{"formula": "ZnPd3O6", "sg": "Cmmm", "xc": "r2SCAN meta-GGA", "bulk modulus B [GPa]": 202}
{"formula": "Hf6Ga3Ge6SiTe2", "sg": "Imm2", "xc": "r2SCAN+rVV10", "bulk modulus B [GPa]": 71}
{"formula": "NaGeP", "sg": "P63mc", "xc": "r2SCAN meta-GGA", "bulk modulus B [GPa]": 44}
{"formula": "La6PtGa2", "sg": "P-62m", "xc": "r2SCAN meta-GGA", "bulk modulus B [GPa]": 52}
{"formula": "Cs3Na2Ti8O18", "sg": "Cm", "xc": "r2SCAN meta-GGA", "bulk modulus B [GPa]": 59}
{"formula": "MnCrHfO7", "sg": "P-31c", "xc": "r2SCAN+U+rVV10", "bulk modulus B [GPa]": 61}
{"formula": "triclinic tungsten trioxide", "sg": "P-1", "xc": "r2SCAN meta-GGA", "bulk modulus B [GPa]": 42, "experimental value": "WO3 (P21/c): bulk modulus 27 GPa"}
{"formula": "KNaTa2O6", "sg": "Fm-3m", "xc": "r2SCAN meta-GGA", "bulk modulus B [GPa]": 211}
{"formula": "W7Ge", "sg": "P4/nmm", "xc": "r2SCAN meta-GGA", "bulk modulus B [GPa]": 291}
{"formula": "GdMgBO4", "sg": "Pnma", "xc": "r2SCAN meta-GGA", "bulk modulus B [GPa]": 174}
{"formula": "Ti4C3Bi", "sg": "P63/mmc", "xc": "r2SCAN meta-GGA", "bulk modulus B [GPa]": 162}
{"formula": "ZnGeBr6", "sg": "C2/c", "xc": "r2SCAN meta-GGA", "bulk modulus B [GPa]": 4}
{"formula": "TbNiGe", "sg": "Pnma", "xc": "r2SCAN meta-GGA", "bulk modulus B [GPa]": 111}
{"formula": "MgIn2Te3", "sg": "R3m", "xc": "r2SCAN+rVV10", "bulk modulus B [GPa]": 34}
{"formula": "NbNi6Al", "sg": "P4/mmm", "xc": "r2SCAN meta-GGA", "bulk modulus B [GPa]": 216}
{"formula": "Mg3SnN", "sg": "Pm-3m", "xc": "r2SCAN meta-GGA", "bulk modulus B [GPa]": 81}
{"formula": "ordered ZnTe0.5Se0.5", "sg": "I-42d", "xc": "r2SCAN+rVV10", "bulk modulus B [GPa]": 59}
{"formula": "Zr2Ni3Pd3", "sg": "P3m1", "xc": "r2SCAN meta-GGA", "bulk modulus B [GPa]": 187}
{"formula": "Nb4CuC3Bi", "sg": "P3m1", "xc": "r2SCAN meta-GGA", "bulk modulus B [GPa]": 166}
{"formula": "Ti4NiCd4", "sg": "I4/mmm", "xc": "r2SCAN meta-GGA", "bulk modulus B [GPa]": 93}
{"formula": "Ti9In4C6", "sg": "P63/mmc", "xc": "r2SCAN meta-GGA", "bulk modulus B [GPa]": 151}
{"formula": "Ir3AuSn4", "sg": "P21/c", "xc": "r2SCAN meta-GGA", "bulk modulus B [GPa]": 149}
{"formula": "CuPtO2", "sg": "Pmna", "xc": "r2SCAN meta-GGA", "bulk modulus B [GPa]": 183}
{"formula": "Pm8Al3N6", "sg": "P21/m", "xc": "r2SCAN meta-GGA", "bulk modulus B [GPa]": 112}